Computed values

| crystal | space group | case | method | remark | minimum Griffith mode-I fracture toughness over crack-front directions [MPa m^0.5] | highest mode-I Griffith critical stress intensity KG among all crack-front directions [MPa m^0.5] |
|---|---|---|---|---|---|---|
| BeSe | F-43m | cleavage on the (100) plane | DFT (r2SCAN) | this method missed its lab check; may depend on the slab's thickness; leaves out plastic flow and lattice trapping | 0.50 | 0.51 |